First-principles data

1. ZrPdSi (P-6m2): DFT (r2SCAN) resistivity times mean free path, ρλ (along c) 10.04 10⁻¹⁶ Ω m²